First-principles data

Ga4SiC4 in P63mc, +1.5% biaxial strain in the (0001) plane by DFT-PBEsol -> calculated lowest direct bandgap 1.649 eV
RuAsSe in P21/c, on the lattice of FeAsSe by DFT-r2SCAN -> electron band mass 1.54 m_0
V2Mo3 in R-3m by r²SCAN+SOC -> electronic density of states near the Fermi level (within about 0.2 eV) 0.583 states/eV per atom
Pd5Ag in C2/m, +1% biaxial strain in the (001) plane by DFT-PBEsol -> calculated E_gap 0.0 eV
K2BaIrO4 in I-4m2 by vdW-DF-C09 (remark: doubtful: it includes the strain energy of another functional's geometry) -> ΔHf -1.8 eV atom⁻¹
V4N in Pm-3m by DFT-HSE06 -> ΔHf -0.5 eV atom⁻¹
Ti4Fe in I4/m by DFT-PBEsol -> mean atomic volume 15 A^3/atom
AsN9 in R-3 by HSE06+D3 -> calculated E_gap 4.5 eV
C4H6AuF6N2P in Pa-3, +2% uniaxial strain along [110] by HLE16 (remark: doubtful: the cells may differ in a second way, such as a distortion that only some of them made, so their differences needn't come from the stated change) -> calculated lowest direct bandgap 5.278 eV
Ta4TiNbFe2 in P4/mmm by rMS-RPBEl (remark: doubtful: it includes the strain energy of another functional's geometry) -> ΔHf -0.1 eV atom⁻¹
Sr2Au3Ag4 in Fmmm, +1.5% uniaxial strain along [001] by r²SCAN+SOC -> electronic density of states near the Fermi level (within about 0.2 eV) 0.344 states/eV per atom
CrAsSe in Pca21, spins 90° spiral by DFT-PBEsol -> largest single-site spin moment (m_max) 2.832 μB, ΔE relative to the FM-initialised state 61.99 meV per Cr atom